* beta-Si3N4 (P63/m), Os on Si's site, charge +1, spin 1/2, about Cs symmetry, nucleus: Os with 4 N at 1.84 to 1.96 Å, part of the defect and with the most spin: HSE06 hybrid DFT (remark: transition-metal guests' couplings missed their lab check; much of the isotropic part may be the PAW potential's error; the PAW potential made test molecules' isotropic parts too large; the orbital term is left out, and may be large; the isotropic part lacks core polarization; in a test radical the isotropic part was over 25% off the all-electron value) ¹⁸⁹Os A-tensor principal component of least magnitude -185 MHz, principal ¹⁸⁹Os hyperfine coupling constant (second largest in magnitude) -214 MHz, strongest principal component of the osmium-189 hyperfine interaction -419 MHz
* MgO, Os incorporated on the Mg sublattice, charge +1, spin 1/2, about D4h symmetry, nucleus: Os with 6 O at 2.07 to 2.14 Å, part of the defect and with the most spin: HSE06 hybrid DFT (remark: transition-metal guests' couplings missed their lab check; much of the isotropic part may be the PAW potential's error; the PAW potential made test molecules' isotropic parts too large; the orbital term is left out, and may be large; the isotropic part lacks core polarization; in a test radical the isotropic part was over 25% off the all-electron value) ¹⁸⁹Os A-tensor principal component of least magnitude -252 MHz, principal ¹⁸⁹Os hyperfine coupling constant (second largest in magnitude) -252 MHz, strongest principal component of the osmium-189 hyperfine interaction -510 MHz